Computed values

crystal & theory & remark & result \\
\hline
Cu grain-boundary diffusion in fcc Rh along the Σ5 (210)[001] symmetric tilt boundary & RPBE & the same calculation in r2SCAN missed its lab check & activation energy including any defect formation (along [001]) 1.53 eV; activation energy including any defect formation (along [1-20]) 1.91 eV; activation energy in the easiest direction minus the bulk's -1.68 eV; activation energy in the easiest direction minus the bulk's, plus the segregation energy -1.87 eV \\
Zn diffusion along the Σ3 (111)[1-10] symmetric tilt grain boundary in fcc Cu & RPBE & the same calculation in r2SCAN missed its lab check & activation energy including any defect formation (along [1-10]) 1.61 eV; activation energy including any defect formation (along [11-2]) 1.61 eV; activation energy in the easiest direction minus the bulk's -0.03 eV; activation energy in the easiest direction minus the bulk's, plus the segregation energy -0.03 eV \\
grain-boundary diffusion of Cl in the Σ9 (221)[1$\bar{1}$0] symmetric tilt boundary of bcc Mo & DFT (r2SCAN) & this method missed its lab check & activation energy including any defect formation (along [1-10]) 1.94 eV; activation energy including any defect formation (along [11-4]) 2.18 eV; activation energy in the easiest direction minus the bulk's -1.13 eV; activation energy in the easiest direction minus the bulk's, plus the segregation energy -3.54 eV \\
diffusion of N along the (20$\bar{2}$1)[1$\bar{2}$10] symmetric tilt GB in hcp Ru & DFT (r2SCAN) & this method missed its lab check & activation energy including any defect formation (along [1-210]) 0.95 eV; activation energy including any defect formation (along [10-1-4]) 2.21 eV; activation energy in the easiest direction minus the bulk's -0.05 eV; activation energy in the easiest direction minus the bulk's, plus the segregation energy -1.31 eV \\